When GaInPSb in Cm, monoclinic is calculated with PBE+D3(BJ) (remark: doubtful: it includes the strain energy of another functional's geometry), the ΔEf is -0.1 eV atom⁻¹.

We ran PBE on a (11-20)-oriented ordered Mg0.5Zn0.5O surface in R-3m, rhombohedral (7.5 Å slab) and found that its electron affinity (EA) is 3.8 eV.

We ran PBE on a (100)-oriented IrO4Ti surface in Cmmm, orthorhombic (9.6 Å slab) and found that its density of states within about 0.2 eV of the Fermi energy is 0.623 states/eV per atom.

We ran PET-MAD-S 1.6+D3(BJ) (machine-learned potential) on ordered ZnSe0.4Te0.6 in R3m, rhombohedral and found that its Hill shear modulus is 26.99 GPa, its polycrystalline Young's modulus (Hill) is 69.34 GPa, its C11 is 94.34 GPa, its C12 is 35.35 GPa, its C13 is 29.82 GPa and its C33 is 104.3 GPa.

When a (100)-oriented ordered Si1.5Ge0.5C surface in I-4m2, tetragonal (9.8 Å slab) is calculated with PBEsol+D3(BJ), the electron work function is 4.5 eV.

When a neutral Mo vacancy (site 4 of 5) in ordered W0.125Mo0.875N in Cm, monoclinic (calculated in a cell of 32 atoms) is calculated with SCAN, the density of states within about 0.4 eV of the Fermi energy is 0.402 states/eV per atom.

We ran PBEsol on Cs4F2ICl in P4/m and found that its a-axis lattice constant is 8.323 Å and its cell length c is 4.035 Å.

When a (11-20)-oriented CdPbTe2 surface in R-3m, rhombohedral (4.4 Å slab) is calculated with PBE (remark: doubtful: it includes the strain energy of another functional's geometry), the specific surface energy is 0.1 J m-2.

When a sheet of Sn4S7Se in Pm (1 layer) is calculated with PET-MAD-S 1.6+D3(BJ) (machine-learned potential), the cleavage energy is 0.3 J m-2.

When neutral C at an interstitial site in MoSi2-type Al2Fe (pure-element reservoirs, 27-atom supercell) is calculated with PBEsol, the formation enthalpy is 2.5 eV.

When BiSbI6 in R-3 is calculated with r2SCAN+D3(BJ), the computed E_gap is 2.3 eV.

We ran PBE on a (10-10)-oriented CsI2Tl surface in P-3m1, trigonal (9.0 Å slab) and found that its specific surface energy is 0.1 J m-2.

When a (110)-oriented Si4TaTi surface in F222, orthorhombic (6.2 Å slab) is calculated with PBEsol, the avg. NN distance rNN is 2.447 Å, the z_max − z_min of the slab's atomic positions is 5.556 Å and the minimum distance between any two atoms is 2.379 Å.

When O4SiTi in P321, trigonal is calculated with MACE-MPA-0 (machine-learned potential), the ΔEf is -3.0 eV atom⁻¹.

We ran HSEsol on a (11-20)-oriented AlBN2 surface in P3m1, trigonal (5.7 Å slab) and found that its electron affinity (EA) is 2.4 eV.

We ran PBE on Ag2O2Pd in Immm, orthorhombic and found that its ΔEf is -0.2 eV atom⁻¹.

We ran PBEsol on a (11-20)-oriented BGaSb2 surface in P3m1, trigonal (6.0 Å slab) (remark: doubtful) and found that its density of states within about 0.2 eV of the Fermi energy is 0.219 states/eV per atom.

Measurements on FePd (CuAuI type, P4/mmm) find an ordered moment of 2.85 μB (for Fe). We ran PBE on FePd in R-3m and found that its density of states within about 0.2 eV of the Fermi energy is 0.921 states/eV per atom, its mean carrier speed at the Fermi energy is 3.691 10⁵ m/s, its spin polarisation in the vicinity of the Fermi level is -69.83 % and its maximum local spin moment is 2.932 μB.

We ran HSE06@PBE on a (100)-oriented Al2As3Ga surface in I-4m2, tetragonal (6.0 Å slab) and found that its computed minimum direct band gap is 1.296 eV.

When a Cl-on-Se substitution (next to 3 W) in NbSe4W in P-6m2, hexagonal (2.78% Cl doping) is calculated with PBE+D3(BJ), the a-axis lattice constant is 3.342 Å, the cell length c is 12.67 Å, the average distance from the impurity site to the 3 nearest atoms is 2.484 Å and the per-atom volume change ΔV/V0 is -0.309 %.

We ran PBE0@PBE on BrCl2Na3 in I4/mmm, tetragonal and found that its computed E_gap is 6.7 eV.

We ran r²SCAN on the (11-20) surface of ScTlS2 in P63/mmc (7.6 Å film) and found that its ionization potential (IP) is 4.9 eV.

When a neutral Ag-on-Sr antisite in Ag2Ge2Sr in I4/mmm, tetragonal (pure-element reservoirs, 25-atom supercell) is calculated with r²SCAN, the formation enthalpy is 3.7 eV.

When a neutral Sc vacancy (next to 3 Se and 3 Te) in a sheet of BiSSc3Se2Te3 (calculated in a cell of 20 atoms) is calculated with PBE (remark: doubtful: the cell, or its vacuum, may be too small for this result), the average outward displacement of the defect's nearest neighbors is 0.266 Å and the maximum displacement of a host atom from its unrelaxed position is 0.654 Å.